IrSr3N3 in No. 176, neutral strontium vacancy (VSr), calculated in a cell of 28 atoms by GGA-PBEsol -> density of electronic states g(E) within roughly 0.4 eV on either side of the Fermi level 0.646 states/eV per atom